When Cu2ZnZr3 (Fd-3m) is calculated with RPBE (remark: +2.24 eV on another face), the H adsorption energy minus CO adsorption energy (RPBE) is 2.84 eV.